DFT results

- reaction H3PO4 + Ge(GeH3)3(OGeH3) → P(O)(OH)2(OGe(GeH3)3) + GeH3(OH) in aqueous solution, 1 M undissociated species in pure water, implicit solvent only: r2SCAN-D4/SMD//B3LYP-D4 (remark: checked against only a few measurements) free energy of reaction ΔGr (T = 25 °C) -16.7 kJ mol⁻¹
- a CuInP2S6-type monolayer of AgGaP2S6, relaxed from a polar start: r2SCAN+rVV10 (remark: it has no polar well) a 6.046 Å
- Mo(110) (clean surface), ordered monolayer of the thiol C7H8S (R-SH → RS* + ½ H2, R = benzyl), 1-molecule cell, 3.58 molecules/nm²: optB88-vdW on rev-vdW-DF2 geometries (remark: this kind of calculation missed its lab check; such changes were mostly too negative; noisy by about 0.05 eV) Φ_coated − Φ_uncoated -1.52 eV
- wurtzite aluminum nitride, defect pair of beryllium at the aluminum position and calcium at the aluminum position, charge -1, spin 1/2, about C1 symmetry, nucleus: Al with 4 N at 1.88 to 1.90 Å, 4.35 Å from the atom with the most spin: r2SCAN on HSE06 geometries (remark: the isotropic part lacks core polarization) a_iso(²⁷Al) 11.2 MHz, ²⁷Al anisotropic hyperfine constant b (A∥ = a + 2b) 3.16 MHz